Q: What does transition-state theory on rev-vdW-DF2//r²SCAN+rVV10 give for the reaction O-[C4H12NSi]* + MoCl5 → O-MoCl4* + [C4H12NSi]Cl at a full inhibitor layer of bis(dimethylamino)dimethylsilane (bound by SiMe2(NMe2)2 + H* → SiC4H12N* + C2H7N; 1.8 per nm²) on amorphous Al$_{2}$O$_{3}$ with 7.2 OH/nm² (lateral cell area 1.11 nm², under 10 Pa of gas) (remark: not checked against measurements; an unconfirmed saddle; one patch of a glass that a learned potential made; other bonds change too; the slab has a lower form; with estimated vibrations)?
A: The log10 of the net rate per site in s⁻¹, ignoring competing reactions (250 °C) is -6.5, the log10 of the net rate per site in s⁻¹, ignoring competing reactions (400 °C) is -5.4 and the log10 of the net rate per site in s⁻¹, ignoring competing reactions (550 °C) is -4.6.

Task: estimate the transition-state theory on r²SCAN+rVV10 result for the reaction Hf(NMe2)4 → HfC8H24N4(H)* (in which the surface's O-H bond parts, with what it took from the surface in brackets; Hf(NMe2)4 = tetrakis(dimethylamido)hafnium) at a full inhibitor layer of benzoic acid (bound by PhCOOH + OH* → C7H5O2* + H2O; 5.0 per nm²) on amorphous HfO$_{2}$ with 6.7 OH/nm² (lateral cell area 1.19 nm², under 10 Pa of gas) (remark: not checked against measurements; a surface atom is drawn up, over an unknown barrier; from a constrained structure, not a true saddle; one patch of a glass that a learned potential made; the final products' energy is unknown; with estimated vibrations).
Answer: log10 of the net rate per site in s⁻¹, ignoring competing reactions (150 °C) -44.7, log10 of the net rate per site in s⁻¹, ignoring competing reactions (250 °C) -37.2 and log10 of the net rate per site in s⁻¹, ignoring competing reactions (350 °C) -32.0

Task: estimate the transition-state theory on rev-vdW-DF2//r²SCAN+rVV10 result for the reaction Ru(chd)(CO)3 → Ru(chd)(CO)2* + CO* (Ru(chd)(CO)3 = tricarbonyl(1,3-cyclohexadiene)ruthenium) at a full inhibitor layer of 3-hexyne (bound by hexyne → C6H9* + ½ H2; 2.7 per nm²) on bare Cu(111) (1.48 nm² cell, gas at 10 Pa) (remark: not checked against measurements; the product can fall back, so it assumes a further step that takes 1 s; with estimated vibrations).
Answer: log10 of the net rate per site in s⁻¹, ignoring competing reactions (150 °C) -18.6, log10 of the net rate per site in s⁻¹, ignoring competing reactions (250 °C) -17.8 and log10 of the net rate per site in s⁻¹, ignoring competing reactions (350 °C) -17.2

Task: estimate the transition-state theory on rev-vdW-DF2//r²SCAN+rVV10 result for the reaction O-H* + Ru(EtCp)2 → O-Ru(EtCp)* + EtCpH (Ru(EtCp)2 = bis(ethylcyclopentadienyl)ruthenium) at a full inhibitor layer of trimethoxy(phenyl)silane (bound by SiPh(OMe)3 + H* → SiC8H11O2* + CH4O; 2.1 per nm²), less one molecule per cell, on amorphous SiO$_{2}$ with 4.1 OH/nm² (lateral cell area 1.45 nm², under 10 Pa of gas) (remark: not checked against measurements; one patch of a glass that a learned potential made; the product can fall back, so it assumes a further step that takes 1 s; the reference layer relaxed to a lower form; the slab has a lower form; with estimated vibrations).
Answer: log10 of the net rate per site in s⁻¹, ignoring competing reactions (250 °C) -15.6 and log10 of the net rate per site in s⁻¹, ignoring competing reactions (350 °C) -12.4

Q: What does transition-state theory on HSE06-D3(BJ)//r²SCAN+rVV10 give for the reaction N-H* + Ru(dmbd)(CO)3 → N-Ru(CO)3(dmbd·H)* (Ru(dmbd)(CO)3 = tricarbonyl(2,3-dimethylbutadiene)ruthenium) on β-Si$_{3}$N$_{4}$(0001) functionalized with Si-H (6.0 nm⁻²) and NH (6.0 nm⁻²) (lateral cell area 1.50 nm², under 10 Pa of gas) (remark: r2SCAN+rVV10 missed its lab check on sticking probabilities; a lower path may exist; with estimated vibrations)?
A: The log10 of the net rate per site in s⁻¹, ignoring competing reactions (150 °C) is -29.9, the log10 of the net rate per site in s⁻¹, ignoring competing reactions (250 °C) is -24.3, the log10 of the net rate per site in s⁻¹, ignoring competing reactions (350 °C) is -20.6 and the log10 of the net rate per site in s⁻¹, ignoring competing reactions (450 °C) is -17.8.

Task: estimate the transition-state theory on optB88-vdW//r²SCAN+rVV10 result for the reaction CoCp(CO)2 → Co(CO)2* + C5H5* (CoCp(CO)2 = dicarbonyl(cyclopentadienyl)cobalt) on bare (0001) face of cobalt (lateral cell area 0.84 nm², under 10 Pa of gas) (remark: r2SCAN+rVV10 missed its lab check on sticking probabilities; a higher saddle may lie on the way; a lower path may exist; a structure isn't fully relaxed; an unconfirmed saddle; other bonds change too; the product can fall back, so it assumes a further step that takes 1 s; with estimated vibrations).
Answer: log10 of the net rate per site in s⁻¹, ignoring competing reactions (150 °C) 0.9, log10 of the net rate per site in s⁻¹, ignoring competing reactions (250 °C) 0.8, log10 of the net rate per site in s⁻¹, ignoring competing reactions (350 °C) 0.8 and log10 of the net rate per site in s⁻¹, ignoring competing reactions (450 °C) 0.8

Q: What does transition-state theory on optB88-vdW//r²SCAN+rVV10 give for the reaction [C6H5N]H* + Ru(EtCp)2 → [C6H5N]Ru(EtCp)* + EtCpH (Ru(EtCp)2 = bis(ethylcyclopentadienyl)ruthenium) at a full inhibitor layer of aniline (bound by aniline + OH* → C6H6N* + H2O; 3.8 per nm²), less one molecule per cell, on disordered RuO2 layer on Ru(0001), with 3.8 OH per nm² (a model of ruthenium's native oxide) (1.57 nm² cell, gas at 10 Pa) (remark: not checked against measurements; its electronic state is in doubt; one patch of a glass that a learned potential made; with estimated vibrations)?
A: The log10 of the net rate per site in s⁻¹, ignoring competing reactions (150 °C) is -24.6, the log10 of the net rate per site in s⁻¹, ignoring competing reactions (250 °C) is -17.7 and the log10 of the net rate per site in s⁻¹, ignoring competing reactions (350 °C) is -14.8.

Task: estimate the transition-state theory on rev-vdW-DF2//r²SCAN+rVV10 result for the reaction Hf(MeCp)2Me2 → C14H19Hf* + H* (by C-H scission; Hf(MeCp)2Me2 = dimethylbis(methylcyclopentadienyl)hafnium) on amorphous MoO3 with 4.1 OH per nm² (a model of molybdenum's native oxide) (1.46 nm² cell, gas at 10 Pa) (remark: this method missed its lab check on sticking probabilities; a higher saddle may lie on the way; an unconfirmed saddle; an upper limit; one patch of a glass that a learned potential made; other bonds change too; with estimated vibrations).
Answer: log10 of the net rate per site in s⁻¹, ignoring competing reactions (150 °C) -11.9, log10 of the net rate per site in s⁻¹, ignoring competing reactions (250 °C) -10.0, log10 of the net rate per site in s⁻¹, ignoring competing reactions (350 °C) -10.2 and log10 of the net rate per site in s⁻¹, ignoring competing reactions (450 °C) -10.8

Q: What does transition-state theory on HSE06-D3(BJ)//r²SCAN+rVV10 give for the reaction Mo(PhEt)* + H2 → Mo(H2)* + PhEt (with the co-reactant's H-H bond parted) on AlN(0001), with NH2 on three in four of the top Al atoms and NH3 on the rest, carrying the product of Mo(PhEt)2 → Mo(PhEt)* + PhEt (lateral cell area 1.00 nm², under 10 Pa of gas) (remark: not checked against measurements; a lower path may exist; from a constrained structure, not a true saddle; its electronic state is in doubt; the polar slab has an unscreened field; the precursor's own reaction is doubtful; with estimated vibrations)?
A: The log10 of the net rate per site in s⁻¹, ignoring competing reactions (150 °C) is -8.5, the log10 of the net rate per site in s⁻¹, ignoring competing reactions (250 °C) is -5.0, the log10 of the net rate per site in s⁻¹, ignoring competing reactions (350 °C) is -2.7 and the log10 of the net rate per site in s⁻¹, ignoring competing reactions (450 °C) is -1.1.

Task: estimate the transition-state theory on optB88-vdW//r²SCAN+rVV10 result for the reaction Hf(NMe2)4 → C8H23HfN4* + H* (by C-H scission; Hf(NMe2)4 = tetrakis(dimethylamido)hafnium) at a full inhibitor layer of butanethiol (bound by BuSH → C4H9S* + ½ H2; 6.5 per nm²) on bare NiAl(110) (0.92 nm² cell, gas at 10 Pa) (remark: not checked against measurements; a surface atom is drawn up, over an unknown barrier; crowded by its periodic images; from a constrained structure, not a true saddle; the final products' energy is unknown; the inhibitors move aside, over an unknown barrier; with estimated vibrations).
Answer: log10 of the net rate per site in s⁻¹, ignoring competing reactions (150 °C) -77.1, log10 of the net rate per site in s⁻¹, ignoring competing reactions (250 °C) -63.7 and log10 of the net rate per site in s⁻¹, ignoring competing reactions (350 °C) -54.5

Q: What does transition-state theory on rev-vdW-DF2//r²SCAN+rVV10 give for the reaction HfCl4 → HfCl3* + Cl* at a full inhibitor layer of aniline (bound by aniline → C6H6N* + ½ H2; 3.5 per nm²), less one molecule per cell, on tungsten (110) surface with an ordered (2×1) oxygen adlayer in three-fold hollows at half-monolayer coverage (lateral cell area 1.70 nm², under 10 Pa of gas) (remark: not checked against measurements; the product can fall back, so it assumes a further step that takes 1 s; with estimated vibrations)?
A: The log10 of the net rate per site in s⁻¹, ignoring competing reactions (150 °C) is -1.0, the log10 of the net rate per site in s⁻¹, ignoring competing reactions (250 °C) is -3.4 and the log10 of the net rate per site in s⁻¹, ignoring competing reactions (350 °C) is -5.0.

Q: What does transition-state theory on r²SCAN+rVV10 give for the reaction MoO2Cl2 → MoO2Cl* + Cl* at a full inhibitor layer of pinacolborane (bound by HBpin → BC6H12O2* + ½ H2; 2.6 per nm²) on bare Mo(110) (1.54 nm² cell, gas at 10 Pa) (remark: not checked against measurements; from a constrained structure, not a true saddle; other bonds change too; the adsorbed precursor is ionized, so this holds only at about one per cell; the top may be a constrained point on the way into the layer; with estimated vibrations)?
A: The log10 of the net rate per site in s⁻¹, ignoring competing reactions (250 °C) is -2.5, the log10 of the net rate per site in s⁻¹, ignoring competing reactions (400 °C) is -2.0 and the log10 of the net rate per site in s⁻¹, ignoring competing reactions (550 °C) is -1.7.

Q: What does transition-state theory on optB88-vdW//r²SCAN+rVV10 give for the reaction O-H* + CoCp(CO)2 → O-Co(CO)2* + CpH (CoCp(CO)2 = dicarbonyl(cyclopentadienyl)cobalt) on TiN(111), with a full layer of O in the places of the next N, and H on one O in three (0.93 nm² cell, gas at 10 Pa) (remark: r2SCAN+rVV10 missed its lab check on sticking probabilities; a structure isn't fully relaxed; an approximate top, which may be no true saddle; its electronic state is in doubt; the path was followed in a higher electronic state)?
A: The log10 of the net rate per site in s⁻¹, ignoring competing reactions (150 °C) is -3.7, the log10 of the net rate per site in s⁻¹, ignoring competing reactions (250 °C) is -2.0, the log10 of the net rate per site in s⁻¹, ignoring competing reactions (350 °C) is -0.9 and the log10 of the net rate per site in s⁻¹, ignoring competing reactions (450 °C) is -0.2.

Q: What does transition-state theory on HSE06-D3(BJ)//r²SCAN+rVV10 give for the reaction Si3H8 → Si2H5* + SiH3* on bare Ge(100), with buckled dimers (p(2×2)) (1.28 nm² cell, gas at 10 Pa) (remark: r2SCAN+rVV10 missed its lab check on sticking probabilities; a lower path may exist; with estimated vibrations)?
A: The log10 of the net rate per site in s⁻¹, ignoring competing reactions (150 °C) is -0.4, the log10 of the net rate per site in s⁻¹, ignoring competing reactions (250 °C) is -0.5, the log10 of the net rate per site in s⁻¹, ignoring competing reactions (350 °C) is -0.5 and the log10 of the net rate per site in s⁻¹, ignoring competing reactions (450 °C) is -0.6.

Task: estimate the transition-state theory on r²SCAN+rVV10 result for the reaction [C9H21NO3Si]H* + Ru(EtCp)2 → [C9H21NO3Si]Ru(EtCp)* + EtCpH (Ru(EtCp)2 = bis(ethylcyclopentadienyl)ruthenium) at a full inhibitor layer of (3-aminopropyl)triethoxysilane (bound by APTES → SiC9H22NO3* + ½ H2; 1.3 per nm²) on bare (0001) face of ruthenium (lateral cell area 1.57 nm², under 10 Pa of gas) (remark: not checked against measurements; from a constrained structure, not a true saddle; the final products' energy is unknown; with estimated vibrations).
Answer: log10 of the net rate per site in s⁻¹, ignoring competing reactions (150 °C) -21.0, log10 of the net rate per site in s⁻¹, ignoring competing reactions (250 °C) -17.3 and log10 of the net rate per site in s⁻¹, ignoring competing reactions (350 °C) -14.8

Task: estimate the transition-state theory on rev-vdW-DF2//r²SCAN+rVV10 result for the reaction RuCp2 → C10H9Ru* + H* (by C-H scission; RuCp2 = bis(cyclopentadienyl)ruthenium) on adsorbate-free (010) face of NiSi (Miller indices referred to the Pnma cell with b shortest) (lateral cell area 1.13 nm², under 10 Pa of gas) (remark: this method missed its lab check on sticking probabilities; a higher saddle may lie on the way; assumes that the H is carried off; crowded by its periodic images; the adsorbed molecule has a nearly broken bond; the slab has a lower form; with estimated vibrations).
Answer: log10 of the net rate per site in s⁻¹, ignoring competing reactions (150 °C) -3.5, log10 of the net rate per site in s⁻¹, ignoring competing reactions (250 °C) -0.5, log10 of the net rate per site in s⁻¹, ignoring competing reactions (350 °C) 1.6 and log10 of the net rate per site in s⁻¹, ignoring competing reactions (450 °C) 2.9

Q: What does transition-state theory on r²SCAN+rVV10 give for the reaction [C2H3O2]* + MoCl5 → Cl* + [C2H3O2]MoCl4* at a full inhibitor layer of acetic acid (bound by AcOH + OH* → C2H3O2* + H2O; 3.9 per nm²) on amorphous Ta$_{2}$O$_{5}$ with 4.7 OH/nm² (lateral cell area 1.27 nm², under 10 Pa of gas) (remark: not checked against measurements; from a constrained structure, not a true saddle; in the adsorbed product the ligand only bridges to the surface; one patch of a glass that a learned potential made; other bonds change too; the product can fall back, so it assumes a further step that takes 1 s; the slab has a lower form; with estimated vibrations)?
A: The log10 of the net rate per site in s⁻¹, ignoring competing reactions (250 °C) is 0.5 and the log10 of the net rate per site in s⁻¹, ignoring competing reactions (400 °C) is -2.5.

Task: estimate the transition-state theory on optB88-vdW//r²SCAN+rVV10 result for the reaction Hf(NMe2)4 → Hf(NMe2)3* + NMe2* (Hf(NMe2)4 = tetrakis(dimethylamido)hafnium) on bare (100) face of TiC (lateral cell area 1.21 nm², under 10 Pa of gas) (remark: r2SCAN+rVV10 missed its lab check on sticking probabilities; crowded by its periodic images; the product can fall back, so it assumes a further step that takes 1 s).
Answer: log10 of the net rate per site in s⁻¹, ignoring competing reactions (150 °C) -4.6, log10 of the net rate per site in s⁻¹, ignoring competing reactions (250 °C) -3.7, log10 of the net rate per site in s⁻¹, ignoring competing reactions (350 °C) -3.4 and log10 of the net rate per site in s⁻¹, ignoring competing reactions (450 °C) -5.4

Task: estimate the transition-state theory on optB88-vdW//r²SCAN+rVV10 result for the reaction O-H* + Ru(EtCp)2 → O-Ru(EtCp)* + EtCpH (Ru(EtCp)2 = bis(ethylcyclopentadienyl)ruthenium) on Cu$_{2}$O(100) with 5.6 bridging OH/nm² (model of native copper oxide) (lateral cell area 1.43 nm², under 10 Pa of gas) (remark: r2SCAN+rVV10 missed its lab check on sticking probabilities).
Answer: log10 of the net rate per site in s⁻¹, ignoring competing reactions (150 °C) -12.4 and log10 of the net rate per site in s⁻¹, ignoring competing reactions (250 °C) -10.2

Task: estimate the transition-state theory on r²SCAN+rVV10 result for the reaction O-[C6H11]* + Ru(EtCp)2 → O-Ru(EtCp)* + [C6H11]EtCp* (Ru(EtCp)2 = bis(ethylcyclopentadienyl)ruthenium) at a full inhibitor layer of 3-hexyne (bound by hexyne + H* → C6H11*; 2.8 per nm²), less one molecule per cell, on wurtzite CoO(0001) with 5.7 bridging OH per nm² (a model of cobalt's native oxide) (1.40 nm² cell, gas at 10 Pa) (remark: not checked against measurements; a higher saddle may lie on the way; an unconfirmed saddle; the product can fall back, so it assumes a further step that takes 1 s; with estimated vibrations).
Answer: log10 of the net rate per site in s⁻¹, ignoring competing reactions (150 °C) -31.5, log10 of the net rate per site in s⁻¹, ignoring competing reactions (250 °C) -26.3 and log10 of the net rate per site in s⁻¹, ignoring competing reactions (350 °C) -24.3

Q: What does transition-state theory on rev-vdW-DF2//r²SCAN+rVV10 give for the reaction Hf(MeCp)2Me(OMe) → C14H19HfO* + H* (by C-H scission; Hf(MeCp)2Me(OMe) = methoxo(methyl)bis(methylcyclopentadienyl)hafnium) on bare TiSi$_{2}$ (C54) (001) (lateral cell area 1.57 nm², under 10 Pa of gas) (remark: this method missed its lab check on sticking probabilities; a lower, reacted state exists; assumes that the H is carried off; the saddle may be that of another motion; the slab has a lower form; with estimated vibrations)?
A: The log10 of the net rate per site in s⁻¹, ignoring competing reactions (150 °C) is 4.1, the log10 of the net rate per site in s⁻¹, ignoring competing reactions (250 °C) is 4.1, the log10 of the net rate per site in s⁻¹, ignoring competing reactions (350 °C) is 4.0 and the log10 of the net rate per site in s⁻¹, ignoring competing reactions (450 °C) is 4.0.